{"compound": "C11b TaNi2", "method": "r²SCAN", "energy released upon reaction with solid Mg [eV/atom]": 0.00}